{"compound": "triclinic K2Mn(SO4)2·2H2O", "space_group": "P-1", "method": "r2SCAN+U", "energy of formation [eV/atom]": -1.7, "measured": "K2Mn(SO4)2(H2O)2 (phase not stated): formation enthalpy = -743.7 kcal/mol (298 K)"}